Calculated properties

Task: estimate the DFT-PBEsol result for Mg-site Al (next to 2 Ag, 1 Au, 5 La and 4 Mg) in Mg4La2AuAg (Amm2, No. 38) (site fraction 1/16).
Answer: average DOS within approximately ±0.4 eV of the Fermi level 0.636 states/eV per atom

Task: estimate the DFT-r2SCAN result for a neutral Na monovacancy (site 2 of 2) in RbNa2AcI6 (R3, No. 146) (supercell size: 30 atoms).
Answer: average outward movement of the atoms coordinating the defect site 0.039 Å and maximum host-atom displacement Δr_max 2.362 Å

Q: What does MACE-MPA-0 (machine-learned potential) give for Sr2Mg6Zn3 (P-62m, No. 189)?
A: The average volume per atom is 26.2 Å^3/atom.

Task: estimate the r2SCAN+rVV10 result for a neutral Ge monovacancy (site 1 of 5) in Sn3Ge5Se5Te3 (Pm, No. 6) (vs. pure elements, 32 atoms/cell) (remark: doubtful: the cells may differ in a second way, such as a distortion that only some of them made, so their differences needn't come from the stated change).
Answer: formation energy 1.77 eV

Q: What does rev-vdW-DF2 give for Nb-site Pb (5-fold site) in γ-Nb4N3 (I4/mmm, No. 139) (25% Pb doping)?
A: The average DOS within approximately ±0.4 eV of the Fermi level is 0.396 states/eV per atom.

Q: What does DFT-PBEsol give for Co-site In in Ca2CoSi2O7 (P-421m, No. 113) (site fraction 1/4)?
A: The total spin moment per cell is 8.074 μB and the maximum local spin moment is 2.356 μB.

Task: estimate the DFT-r2SCAN result for Ti-site Mg (11-fold site) in Ti6GeSi2 (P31m, No. 157) (site fraction 1/18).
Answer: average DOS within approximately ±0.4 eV of the Fermi level 0.671 states/eV per atom

Task: estimate the HSE12 result for the (110) surface of MgZnSi2O6 (C2/c) (12.9 Å film).
Answer: conduction band minimum below the vacuum level 2.81 eV